Calculated properties

r2SCAN+rVV10//rev-vdW-DF2 gives SiHOCH3 adsorbed on Si-terminated HfSi(210) (axes b < c < a) (remark: the same calculation in rev-vdW-DF2 missed its lab check) an energy of formation from CH4(g), H2O(g), SiH4(g) and H2(g) of -0.61 eV.